Computed values

compound & space group & system & method & density of states within about 0.4 eV of the Fermi level [states/eV per atom] & energy relative to the unstrained cell [meV/atom] & mean in-plane stress, positive in tension [GPa] \\
\hline
iridium(IV) oxide & #205 & (001)-plane biaxial strain: -3% & DFT-PBEsol & 0.604 & 28.22 & -15.38 \\